When a bromine atom occupying a chlorine lattice site in Ac2NOCl [P3m1, #156] (substitution level 1/9) is calculated with DFT (r2SCAN), the substitutional energy is 0.46 eV.
When a silver atom occupying a calcium lattice site in beta-calcium nitride (substitution level 1/18) is calculated with hybrid DFT (HSE06) (remark: doubtful: it includes the strain energy of another functional's geometry), the substitutional energy is 3.40 eV.
We ran DFT-PBEsol on Hf substituting for V in B2 VRu [Pm-3m] (1 in 16) and found that its substitutional energy is -0.47 eV.
We ran DFT (r2SCAN) on a scandium atom occupying a barium lattice site in barium yttrium oxide [Cmcm, #63] (substitution level 1/4) and found that its substitutional energy is 1.14 eV.
We ran MS1 on a tellurium atom occupying a platinum lattice site in delafossite PtCoO2 (substitution level 1/7) (remark: doubtful: it includes the strain energy of another functional's geometry) and found that its substitutional energy is 0.31 eV.
We ran DFT-PBEsol on a gallium atom occupying a germanium lattice site (site 1 of 3) in Sn3Ge3Si10 [Cm, #8] (substitution level 1/6) and found that its substitutional energy is 0.14 eV.
We ran DFT-PBEsol on a vanadium atom occupying a chromium lattice site in CrIr3 [Pm-3m, #221] (substitution level 1/8) and found that its substitutional energy is -0.97 eV.
When an arsenic atom occupying a selenium lattice site in AgIn5S4Se4 [P-42m, #111] (substitution level 1/8) is calculated with hybrid DFT (HSE06) (remark: doubtful: it includes the strain energy of another functional's geometry), the substitutional energy is 1.71 eV.
We ran HSE06+D3(BJ) on an iodine atom occupying a tellurium lattice site (site 1 of 3) in zirconium tritelluride [P21/m, #11] (substitution level 1/24) and found that its substitutional energy is -0.46 eV.
We ran DFT (LDA) on a bismuth atom occupying an antimony lattice site in Cu3SbSe4 [I-42m, #121] (substitution level 1/4) (remark: doubtful: it includes the strain energy of another functional's geometry) and found that its substitutional energy is -0.06 eV.
We ran optPBE-vdW on a titanium atom occupying a tantalum lattice site (site 1 of 2) in 4Hc-tantalum diselenide [P63mc, #186] (substitution level 1/16) (remark: doubtful: it includes the strain energy of another functional's geometry) and found that its substitutional energy is -0.66 eV.
We ran hybrid DFT (HSE06) on a molybdenum atom occupying a silicon lattice site in wurtz-stannite Cu2HgSiS4 (substitution level 1/4) (remark: doubtful: it includes the strain energy of another functional's geometry) and found that its substitutional energy is 1.49 eV.
When a germanium atom occupying a magnesium lattice site in magnesium metasilicate post-perovskite [Cmcm, #63] (substitution level 1/6) is calculated with MACE-MPA-0 (machine-learned potential), the substitutional energy is 4.73 eV.
We ran PET-OMat-S (machine-learned potential) on a lead atom occupying a copper lattice site in CuInGe2O6 [R3, #146] (substitution level 1/4) and found that its substitutional energy is 0.25 eV.
When a palladium atom occupying a rhodium lattice site in Nb5Ir4Rh [P4/mmm, #123] (substitution level 1/4) is calculated with DFT (r2SCAN), the substitutional energy is 0.24 eV.
We ran hybrid DFT (HSE06) on a molybdenum atom occupying a tin lattice site in α-tin monoxide (substitution level 1/16) (remark: doubtful: it includes the strain energy of another functional's geometry) and found that its substitutional energy is 1.77 eV.
We ran SevenNet-l3i5 (machine-learned potential) on a phosphorus atom occupying a nitrogen lattice site (5-fold site) in Nb4N5 [I4/m, #87] (substitution level 1/20) and found that its substitutional energy is 1.64 eV.
When an antimony atom occupying a selenium lattice site (site 2 of 2) in Zn8S3Se2Te3 [Pm, #6] (substitution level 1/4) is calculated with hybrid DFT (HSE06) (remark: doubtful: it includes the strain energy of another functional's geometry), the substitutional energy is 2.39 eV.
We ran hybrid DFT (HSE06) on a nitrogen atom occupying a carbon lattice site in YAlCO [P63mc, #186] (substitution level 1/8) and found that its substitutional energy is -0.80 eV.
We ran MACE-MPA-0 (machine-learned potential) on a chlorine atom occupying a selenium lattice site in LiCu2TaSe4 [P-42m, #111] (substitution level 1/16) and found that its substitutional energy is -0.33 eV.
When an iridium atom occupying a lead lattice site in lead dioxide [Pnma, #62] (substitution level 1/8) is calculated with DFT (r2SCAN), the substitutional energy is 0.37 eV.
We ran PET-OMAD-S+D3(BJ) (machine-learned potential) on a cadmium atom occupying a gallium lattice site in MgGa2SnAs4 [I-42m, #121] (substitution level 1/10) and found that its substitutional energy is 0.81 eV.
When N substituting for S in Cu2GeS2Te [Imm2] (1 in 10) is calculated with DFT-PBEsol, the substitutional energy is 1.94 eV.
When a scandium atom occupying a zirconium lattice site in ZrNbW4 [F-43m, #216] (substitution level 1/4) is calculated with rev-vdW-DF2 (remark: doubtful: it includes the strain energy of another functional's geometry), the substitutional energy is 0.14 eV.
When a palladium atom occupying a copper lattice site in stannite-type Cu2ZnGeTe4 (substitution level 1/10) is calculated with DFT (r2SCAN), the substitutional energy is 0.31 eV.
When a nitrogen atom occupying a carbon lattice site (site 4 of 6) in Sn3Si5C6Ge2 [P1, #1] (substitution level 1/12) is calculated with hybrid DFT (HSE06), the substitutional energy is -0.38 eV.
When a fluorine atom occupying an oxygen lattice site (site 1 of 2) in Na5PuO6 [C2/m, #12] (substitution level 1/18) is calculated with DFT (r2SCAN) (remark: doubtful: it includes the strain energy of another functional's geometry), the substitutional energy is -1.99 eV.
When a bismuth atom occupying a tellurium lattice site (site 1 of 2) in CdZn5S4Te2 [P3m1, #156] (substitution level 1/8) is calculated with r2SCAN+rVV10, the substitutional energy is 1.82 eV.
We ran hybrid DFT (HSE06) on In substituting for Hg in HgS [P42/mnm] (1 in 16) (remark: doubtful: it includes the strain energy of another functional's geometry) and found that its substitutional energy is -0.53 eV.
When a boron atom occupying a carbon lattice site in W2Cr2CN3 [P-6m2, #187] (substitution level 1/4) is calculated with PET-OMAD-S (machine-learned potential), the substitutional energy is -0.11 eV.
When C substituting for N (site 3 of 4) in In6N4PAs [P3m1] (1 in 12) is calculated with MACE-MPA-0 (machine-learned potential), the substitutional energy is 1.68 eV.
When an arsenic atom occupying a germanium lattice site in CaPtGe [P31m, #157] (substitution level 1/9) is calculated with DFT-PBEsol, the substitutional energy is -0.08 eV.